Compound	System	Functional	Remark	Result
hydroxylated α-cristobalite SiO$_2$(101) (single silanols, 4.9 OH/nm²)	band of the antisymmetric Si-O stretch of O bonded to two Si (one mode per cell) at the reacting site before the step O-SiH2I* + H2O → O-SiH2(OH)* + HI (earlier: SiH2I2 binds at O-H and loses I as HI), 1.6 nm² cell	rev-vdW-DF2	-	mean bond distance of the stretching bonds 1.624 angstrom
amorphous form of InGaZnO$_4$	H atom (of a hydroxyl; nearest O at 0.963 and 2.53 Å; its O has In at 2.12 Å (which has 6 O), In at 2.12 Å (6 O)) at an O vacancy holding two H (charge +2; as one H on metal and a hydroxyl; the missing O was bonded to 2 Ga and 1 Zn; nearest metals Ga at 1.8 Å, Ga at 1.9 Å, Zn at 2.5 Å, Zn at 3.9 Å and Ga at 3.9 Å)	LAK on r²SCAN geometries	such values missed their lab check, which had only other elements; a learned potential made the glass	²H quadrupole coupling constant C_Q 0.312 MHz; asymmetry parameter of the nuclear quadrupole interaction 0.07